We ran HSE on an antimony-on-yttrium substitution in C-type Y₂O₃ (-3 charge state, spin-1/2, at the Y site with 6 O neighbors at an average distance of 2.28 Å, near-C2 symmetry) (remark: this charge is never the stable one) and found that its N↑ − N↓ summed over all O atoms is 0.37 electrons, its N↑ − N↓ summed over all Sb atoms is 0.51 electrons and its N↑ − N↓ summed over all Y atoms is 0.12 electrons.

We ran HSE on an yttrium-on-zirconium substitution in ZrSiO₄ (No. 141) (spin-1 center in the +1 charge state, symmetry close to C1) and found that its N↑ − N↓ summed over all O atoms is 2.07 electrons, its N↑ − N↓ summed over all Si atoms is -0.03 electrons, its N↑ − N↓ summed over all Y atoms is 0.00 electrons and its N↑ − N↓ summed over all Zr atoms is -0.04 electrons.

We ran r2SCAN on HSE06 geometries on a tantalum-on-tin substitution paired with a zinc-on-tin substitution in rutile SnO₂ (No. 136) (spin-1 center in the +1 charge state, symmetry close to C1) and found that its N↑ − N↓ summed over all O atoms is 2.03 electrons, its N↑ − N↓ summed over all Sn atoms is -0.04 electrons, its N↑ − N↓ summed over all Ta atoms is 0.00 electrons and its N↑ − N↓ summed over all Zn atoms is 0.01 electrons.